First-principles data

PBEsol run on Mo5C2 (100) in C2/c, monoclinic finished: WF = 4.10 eV